* ZrPd2Al5 in I4/mmm: DFT-r2SCAN unit-cell parameter a 4.098 Å, unit-cell parameter c 15.03 Å, density 5.777 g/cm^3, mean NN distance 2.615 Å, shortest interatomic distance d_min 2.521 Å
* Y3TaO7 in No. 2, point defect S_{O} (site 4 of 7), substituted fraction x = 1/28: DFT-HSE06 unit-cell parameter a 6.486 Å, lattice parameter b 6.389 Å, unit-cell parameter c 7.573 Å, d_avg (doped site to nearest atom) 2.319 Å, relative change in mean atomic volume 2.290 %
* SrSnF6 in No. 225: DFT-HSE06 unit-cell parameter a 8.768 Å, density 3.157 g/cm^3, mean NN distance 2.024 Å, shortest interatomic distance d_min 1.968 Å [observed: a = 8.594 Å (ordered ReO3 type, cubic, form listed for 953 K and below)]
* BaLa2Te4 in No. 63: DFT-r2SCAN unit-cell parameter a 4.668 Å, lattice parameter b 15.27 Å, unit-cell parameter c 15.76 Å